Calculated properties

FePt2 in P-62m, (10-10) surface, 19.1 Å film by PET-OMat-S (machine-learned potential) → surface energy 1.75 J/m²
CsAgTeS3 in P21/c, #14, Cd_Ag center, sublattice concentration 1/4 by DD-RSH-CAM (remark: doubtful) → theoretical widest gap near the Fermi level 1.917 eV, net spin moment of the cell 1 μB; vs experiment: undoped CsAgTeS3 (β-KAgTeS3 type): band gap 2.4 eV
alpha-NiMoO4, W_Mo center (site 1 of 2), with 25% tungsten by HSE06 → theoretical widest gap near the Fermi level 4.252 eV, theoretical gap between filled and empty levels 4.252 eV, net spin moment of the cell 8 μB, largest spin moment on one atom 1.747 μB; vs experiment: undoped NiMoO4 (C2/m): band gap 2.0 eV
wolframite-type MgMoO4 in P2/c, Pd substituting for Mg, 1 in 4 by WC → net spin moment of the cell 2 μB, largest spin moment on one atom 1.129 μB